The Pd_Sn defect in A15 SnV3 (1 out of 8) was studied in r2SCAN, where its energy of substitution equals 0.22 eV.
Within HSE06, the Hg_Al defect in Al2BeN4Si [I-42m] (1 out of 16) is found to have a calculated largest eigenvalue gap in the neighborhood of the Fermi level of 3.311 eV, a M_tot per cell of 1 μB and a largest local magnetic moment (spin contribution) of 0.127 μB.
The Ti_Sc defect in O12Sc6Te [R-3] (1 out of 12) was studied in TASK, where its M_tot per cell equals 1 μB and its largest local magnetic moment (spin contribution) equals 0.245 μB.
La4Cs4SeS3Te4 [R3m] was studied in r2SCAN+D4, where its E_form equals -1.96 eV per atom.
Within r2SCAN+D4, the (11-20) surface of Li2Ba2SbBi [P-6m2] (9.8 Å film) is found to have an ionisation energy of 3.25 eV.
Within r2SCAN, rubidium potassium bromide (RbK2Br3) [P-3m1] is found to have an effective mass of electrons of 0.39 m_e.
The V_Al^{×} defect (12-fold site) in intermetallic Ti2CoAl2 [I4mm] (supercell of 25 atoms) was studied in vdW-DF3-opt1, where its density of electronic states g(E) within roughly 0.4 eV on either side of the Fermi level equals 0.947 states/eV per atom.
a (11-20)-oriented ordered InP0.75As0.25 surface [P3m1] (10.5 Å thick layer) was studied in PBEsol, where its electron affinity (EA) equals 4.06 eV.
Within LDA, the As_N defect in ordered Sc1.5Al0.5N [P6_3/mmc] (1 out of 16) is found to have a density of electronic states g(E) within roughly 0.4 eV on either side of the Fermi level of 0.401 states/eV per atom.
Ga substituting for B in Ti2TaB6 [P6/mmm] (1 in 18) was studied in BEEF-vdW, where its density of electronic states g(E) within roughly 0.4 eV on either side of the Fermi level equals 0.241 states/eV per atom.
Within PBEsol, P substituting for O (next to 1 Ga) in Ca2MnGaO5 [Cm] (1 in 20) is found to have an energy of substitution of 4.71 eV.
Within r2SCAN+D3(BJ), the Cl_S defect (next to 2 Cd and 2 Zn) in magnesium cadmium zinc sulfide (Mg2CdZn3S6) [Cm] (1 out of 12) is found to have a calculated energy of the lowest unoccupied state relative to the highest occupied state of 0.000 eV.